Computed values

## Ge2Si in No. 12, +1% (010) biaxial strain, out-of-plane dimension fixed
HSE06@PBE results
calculated Eg: 0.84 eV

## Ge6S3Se2Te in No. 123
PBE results
calculated Eg: 0.00 eV